{"compound": "Sr3CaMn2O8", "space_group": "P4mm", "method": "r²SCAN", "magnetic moment [μ_B/atom]": 0.00}
{"compound": "TaNiB", "space_group": "Cmcm", "method": "r²SCAN", "magnetic moment [μ_B/atom]": 0.00}
{"compound": "Zr7GeO8Se8", "space_group": "R3", "method": "r2SCANh", "magnetic moment [μ_B/atom]": 0.00}
{"compound": "Ba2Nb5O9", "space_group": "P4/mmm", "method": "GGA-PBEsol", "magnetic moment [μ_B/atom]": 0.00}
{"compound": "Mg2Te3O8", "space_group": "C2/c", "method": "HSE06+D3", "magnetic moment [μ_B/atom]": 0.00}
{"compound": "iron antimonate", "space_group": "I41md", "method": "r2SCAN+U", "magnetic moment [μ_B/atom]": 0.00}
{"compound": "Sc2Al", "space_group": "P63/mmc", "method": "r²SCAN", "remark": "the magnetic order is undecided", "magnetic moment [μ_B/atom]": 0.26}
{"compound": "ZrWSi", "space_group": "Pnma", "method": "GGA-PBEsol", "magnetic moment [μ_B/atom]": 0.00}
{"compound": "MgB2C2", "space_group": "Cmce", "method": "r²SCAN", "magnetic moment [μ_B/atom]": 0.00}
{"compound": "Th2Pt2Au", "space_group": "P4/mbm", "method": "r²SCAN", "magnetic moment [μ_B/atom]": 0.00}
{"compound": "NaTa3O8", "space_group": "Ibam", "method": "r²SCAN", "magnetic moment [μ_B/atom]": 0.00}
{"compound": "SrAl2Ge2O8", "space_group": "P-3", "method": "HSE", "magnetic moment [μ_B/atom]": 0.00}
{"compound": "WMoO4", "space_group": "P-1", "method": "r2SCANh", "magnetic moment [μ_B/atom]": 0.00}
{"compound": "Ba5In", "space_group": "C2/m", "method": "r2SCAN+rVV10", "magnetic moment [μ_B/atom]": 0.00}
{"compound": "ZnVO(PO4)", "space_group": "C2/c", "method": "r2SCAN+U", "magnetic moment [μ_B/atom]": 0.00}
{"compound": "alpha-manganese molybdate", "space_group": "C2/m", "method": "r2SCANh", "magnetic moment [μ_B/atom]": 0.00}
{"compound": "B2 YAl", "method": "GGA-PBEsol", "magnetic moment [μ_B/atom]": 0.00}
{"compound": "BaSiN2", "space_group": "Cmce", "method": "HSE", "magnetic moment [μ_B/atom]": 0.00}
{"compound": "BaLa2F8", "space_group": "C2/m", "method": "r2SCAN+rVV10", "magnetic moment [μ_B/atom]": 0.00}
{"compound": "Ba2CaTeO6", "space_group": "Fm-3m", "method": "HSEsol", "magnetic moment [μ_B/atom]": 0.00}
{"compound": "ZrTi5N4", "space_group": "C2/m", "method": "revTPSS", "magnetic moment [μ_B/atom]": 0.00}
{"compound": "Ba3La4O9", "space_group": "Cc", "method": "HSE", "magnetic moment [μ_B/atom]": 0.00}
{"compound": "ScPuO4", "space_group": "R-3m", "method": "r²SCAN", "magnetic moment [μ_B/atom]": 0.50}
{"compound": "tetragonal cerium dicarbide", "method": "r²SCAN", "magnetic moment [μ_B/atom]": 0.00}